Simulation summary

When MoCl5 adsorbed on bare wurtzite-phase ZnO(10-10) (not dissociated, surface concentration 0.75E14 cm-2) is calculated with r2SCAN+rVV10 (remark: a bond of the surface opens), the Bader net charge on the adsorbed molecule or its fragments is -0.36 e, the adsorption-induced vacuum level shift is 0.64 eV and the absolute value of the Hirshfeld magnetic moment on the adsorbate is 0.93 Bohr magnetons.
When Si substituted on the Cu sublattice at the Al-terminated θ-CuAl2(001) ‖ N-terminated WC-type TaN(0001) coincidence interface (area per solute 1.08 nm², supercell with 3:15 surface cells, rotation angle 15°, in-plane strains in TaN of 0.1% and -3.7%) is calculated with DFT-r2SCAN (remark: not checked against measurements; an idealized interface, with no sites tried inside the TaN; may depend strongly on the coverage; the conductor would break within itself first; the fracture surfaces are metastable), the free-surface segregation energy (substitutional, bulk CuAl2 reference, solute on the CuAl2 fracture face, negative = binding) is -0.81 eV.
We ran RPBE on Cu_Ni at the NiAl(110)//Ru(0001) CSL interface (interfacial solute density of one atom per 0.93 nm², 8:15 surface cells in coincidence at 30°, ruthenium layer strained by -0.2% and -2.2%) (remark: not checked against measurements; an idealized interface, with no sites tried inside the Ru) and found that its segregation energy at the most stable site, relative to a substitutional site in bulk NiAl (negative = favorable segregation) is -0.35 eV.
We ran DFT-r2SCAN on a Zn atom (bonded to 4 O; to 5 O without the defect; 2.55 Å from the defect) at interstitial H (charge -1; as a hydroxyl; nearest metals Zn at 2.5 Å, Zn at 2.5 Å, Zn at 2.6 Å, Zn at 2.7 Å and In at 2.9 Å) in indium zinc oxide (amorphous, 1 In per 5 Zn) (remark: not checked against measurements; a learned potential made the glass; it may ionize in a larger cell; metals trap two of the electrons, and in HSE06 such forms are almost never as stable as charge +1; includes a lasting rearrangement of the glass; without the cell's charged background, about 0.2 eV higher per unit of positive charge; with the core hole its sign may differ) and found that its Zn 1s BE shift (initial state only) vs. mean Zn BE of the defect-free film is 0.79 eV and its initial-state Zn 1s core-level shift (CLS) from the same atom's binding energy in the pristine structure is 0.51 eV.
We ran harmonic transition-state theory on optB88-vdW//rev-vdW-DF2 on the reaction SiCl4* → SiCl3* + Cl* on Si-terminated Mo3Si(110) precovered with 3.0 CO per nm² (1.35 nm² cell) (remark: the same calculation in rev-vdW-DF2 missed its lab check on clean surfaces' barriers; DFT didn't follow the whole path; may be too fast, as any rise to the separated fragments isn't counted) and found that its log₁₀ of the forward rate constant kf (s⁻¹) at 200 °C is 7.8, its log₁₀ of the forward rate constant kf (s⁻¹) at 300 °C is 8.6 and its log₁₀ of the forward rate constant kf (s⁻¹) at 400 °C is 9.1.
When antipolar orthorhombic (Pbca) HfO2 with Se on 3.12% of the anion sites (unstrained Hf32O62Se2 supercell) is calculated with r2SCAN+rVV10 (remark: not checked against measurements), the shortest lattice parameter of the pseudocubic cell is 5.039 angstrom, the pseudocubic lattice parameter bpc, with apc ≤ bpc ≤ cpc is 5.077 angstrom and the longest cell edge in the pseudocubic setting is 5.264 angstrom.
We ran r2SCAN on r2SCAN+rVV10 geometries on the reaction Si-H + HCl → Si-Cl + H2 of one molecule with one Si-H bond in hydrogenated amorphous silicon carbonitride (SiCN:H) with 21% H (modelled as Si46N32C26H28) (at one 1.49 Å bond picked as typical, with the attacked Si bonded to 1 H, 1 N and 2 C, and the leaving H to 1 Si) (remark: not checked against measurements; the glass is a bond-switching model; other bonds change too; this glass's gap and easiest reactions may be those of defects) and found that its encounter complex energy relative to the infinitely separated molecule and glass is 1.06 eV.
When an In atom (neighbours O at 2.04, 2.13, 2.13, 2.16, 2.28 and 2.65 Å; nearest metal Ga at 2.93 Å; 6.49 Å from the defect) at an O vacancy holding one H (charge 0; as H on metal; the missing O was bonded to 3 In and 1 Zn; nearest metals Zn at 1.8 Å, In at 2.2 Å, In at 2.4 Å, In at 2.6 Å and Zn at 3.0 Å) in amorphous InGaZnO4 is calculated with DFT-r2SCAN (remark: not checked against measurements; a learned potential made the glass; it may ionize in a larger cell; this method's Ga and In couplings were 30 to 70% too small in two measured radicals; the isotropic part lacks core polarization; this form is never the stable one in HSE06), the ¹¹⁵In Fermi contact hyperfine coupling is 71.7 MHz, the principal value of A(¹¹⁵In) with the smallest magnitude is 70.4 MHz, the ¹¹⁵In hyperfine coupling tensor principal component (intermediate in magnitude) is 70.8 MHz and the principal ¹¹⁵In hyperfine coupling constant of greatest magnitude is 73.9 MHz.
We ran ωB97M-V/SMD//B3LYP-D4 with no outer waters on the monocation [Fe(C8H4O4)(H2O)4]⁺ in water solution (octahedral, sextet, ligand bound by 2 carboxyl O; ligand, in any protonation state: phthalate) and found that its lowest Wiberg bond index (WBI) among the Fe–carboxyl O bonds is 0.42, its highest Fe–O(carboxyl) Wiberg bond order is 0.44, its minimum Fe–water Wiberg bond order is 0.19 and its Fe–H₂O Wiberg bond order (highest value) is 0.22.
When a Co atom (bonded to H and 4 C, and to 3 Rh of the surface) of intact adsorbed CoCp2 on bare Rh(111) (coverage 1.01 per nm²) is calculated with PBEsol ΔSCF on r2SCAN+rVV10 geometries (remark: not checked against measurements; partly dissociated, with a bond stretched by over 18%; includes a rearrangement of the slab; about the mean of a spin-split line; less sure for a transition metal in a compound), the core-level Co 2p3/2 binding-energy shift (relative to Co bonded to 7 C in gaseous CoCp(CO)2, after adding the adsorbate-free surface's work function) is -3.45 eV.
When gaseous PtOCl2 (name: dichlorooxoplatinum) is calculated with binary-encounter-Bethe (BEB) theory on Hartree-Fock orbitals with an ωB97M-V threshold (remark: not checked against measurements; its ionization threshold is unsure; a ground state's spin is unsure), the total electron-impact ionization cross section at 12 eV is 0.154 Å² and the total electron-impact ionization cross section at 15 eV is 1.20 Å².
We ran RPBE on r2SCAN geometries on Cr impurity in cubic HfC (Fm-3m) (chemical potentials bounded by the elemental phases or spontaneous vacancy formation, competing compounds not considered) (remark: not checked against measurements) and found that its Q_int (equilibrium, Hf-rich, from the most stable site) is 5.60 eV and its Q_int (equilibrium, C-rich, from the most stable site) is 6.72 eV.